Simulation summary

r2SCAN+rVV10 gives orthorhombic CsLiMg2Te3 (P222_1) a bulk modulus of 24 GPa.
r2SCAN+rVV10 predicts that trigonal Ba2MnPd2 (P-3m1) has a volume of 32 Å³ per atom.
HSE predicts that tetragonal Zn23SnTe24 (P-4m2) has a computed band gap of 0.7 eV.
r²SCAN gives Co3Ir (P21/m) a net magnetic moment of 1.5 μB per atom.
r2SCAN+U predicts that tetragonal NaMg5Cr4Si5O20(AsO4) (I-4c2) has a bulk modulus of 147 GPa.
r²SCAN gives the (11-3) face of monoclinic La2MgHfO6 (P2_1/c) a surface energy of 1.3 J/m².
r²SCAN predicts that the (201) face of orthorhombic Pd5Cu2Ga (Pbam) has a work function of 4.9 eV.
DFT-LDA gives monoclinic Pt5Si4 (P2_1/m) a shear modulus of 69 GPa and a Young's modulus of 187 GPa.